First-principles data

When Cu substituting for Sc at the coincidence interface of Al3Sc(111) with N-terminated TiN(111) (preferred site, area per solute 0.87 nm², surface cell ratio 1:4, relative rotation 0°, residual TiN strain -3.4% / -3.4%) is calculated with DFT (r2SCAN) (remark: an idealized interface, with no sites tried inside the TiN), the distance from the Cu solute to the nearest Al atom is 2.60 Å, the distance from the Cu solute to the nearest N atom is 3.50 Å, the QTAIM charge of the Cu solute is -0.98 e and the Voronoi volume of the Cu solute is 16.1 Å3.
When Al3Sc(111)/SiO2(0001) coincidence interface (α-quartz, O-terminated), Cu on Sc site (preferred site, area per solute 0.87 nm², surface cell ratio 3:4, relative rotation 30°, residual SiO2 strain 1.7% / 1.7%) is calculated with DFT (r2SCAN) (remark: an idealized interface, with no sites tried inside the SiO2; the partner has distorted; a lower structure may exist), the distance from the Cu solute to the nearest Al atom is 2.39 Å, the QTAIM charge of the Cu solute is -2.71 e and the Voronoi volume of the Cu solute is 15.3 Å3.